chalcopyrite AgAlSe2 (wavelength: 589) was studied in HSE06 with independent particles, at 589 nm, where its real part of the refractive index at 589 nm from HSE06 bands (provided the direct gap exceeds the photon energy) equals 2.53 and its Δn at 589 nm (HSE06 bands, for hν < direct E_g) equals 0.038.